{"compound": "gallium(III) phosphide (GaP)", "system": "(110) surface plane, 9.6 Å slab", "method": "HSE06@PBE", "computed minimum direct band gap [eV]": 2.376, "measured": "bulk GaP (zincblende, F-43m): smallest direct gap 2.78 eV (300 K)"}